Simulation summary

Compound; System; Functional; Remark; Result
bare buckled-dimer Ge(100), p(2×2) cell, following fluorine adsorption to 1.6 × 10¹⁴ cm⁻²; reaction F(g) → F(surface), 1.28 nm² cell; HSE06//r²SCAN+rVV10; r2SCAN+rVV10 missed its lab check on metals; mean reaction energy (from zero up to this coverage) -4.48 eV
amorphous SiO2 of low density; one Ne atom; r²SCAN+rVV10; "not checked against measurements; the glass is a bond-switching model"; "solution energy at the lowest site (from the free gas, negative if bound, median over 5 cells) -0.13 eV; solution energy at the lowest site with zero-point energy (from the free gas, negative if bound, median over 5 cells) -0.13 eV"